- ZrCo3Ge2Si2 (space group Pm): mBEEF (remark: doubtful: it includes the strain energy of another functional's geometry) formation energy -0.27 eV per atom
- LiTaS3 (space group Pnma), +2% biaxial strain in the (010) plane: DFT (r2SCAN) volume 20.2 Å³ per atom
- Al1 B4 N1 P4 (space group #160): DFT (r2SCAN) (remark: doubtful: the k-mesh, or the interpolation on it, may be too coarse) lattice constant a 3.197 Å, lattice constant c 40.63 Å
- Cu7Tl (space group Fm-3m): DFT-PBEsol bulk modulus 143 GPa
- C3 Ta2 V1 W1 (space group #160): PBEsol+DMFT largest lasting moment of a d shell in the paramagnet 0.140 μB, largest instantaneous moment of a d shell 1.796 μB, mass enhancement of the quasiparticles 1.074
- Cd2SnPbPAs3 (space group P1), +1% biaxial strain in the (001) plane: DFT-PBEsol lattice constant a 6.129 Å, lattice constant b 6.170 Å, lattice constant c 7.367 Å, density 5.935 g/cm³, mean distance to the nearest neighbour 2.590 Å, shortest distance from Sn to its first shell of neighbours 2.541 Å
- Cs1 F4 P1 (space group #5): SCAN theoretical smallest direct gap 4.957 eV
- nitrous oxide (space group #62), shear strain of +3.38% between the [001] and [100] directions: HSE06+D3 theoretical band gap 7.59 eV
- Mo1 Ta7 (space group #47): DFT (r2SCAN) lattice constant a 3.279 Å, lattice constant b 4.665 Å, lattice constant c 9.284 Å, density 15.93 g/cm³, mean distance to the nearest neighbour 2.802 Å
- As3 Ga2 In3 P2 (space group #8): DFT-PBEsol theoretical band gap 0.17 eV
- Cu1 Ge1 Rh2 (space group #225): DFT-PBEsol elastic constant C44 92.41 GPa, Poisson's ratio (Hill average) 0.350, longitudinal speed of sound in a polycrystal 5.497 km/s, transverse speed of sound in a polycrystal 2.643 km/s, elastic Debye temperature 376.0 K
- I4 O12 Rb1 Sc1 (space group #5): DFT (LDA) theoretical smallest direct gap 3.395 eV
- Hg5 Se5 Sn1 Te1 (space group #25), keeping the Hg5ZnSe5Te lattice: SCAN theoretical band gap 0.00 eV
- Al2 Ga1 In1 N4 (space group #12): CAM-B3LYP theoretical smallest direct gap 6.500 eV
- S2 Se2 Te2 Zr3 (space group #156), P3m1 ordering, 21% unlike pairs: rev-vdW-DF2 (remark: doubtful: a label or description may not fit the structure that was computed) energy relative to the P3m1 order with 16% unlike pairs -42.61 meV/atom
- S1 Se1 Zn2 (space group #8), Cm ordering, 61% unlike pairs: DFT (r2SCAN) formation energy -0.91 eV per atom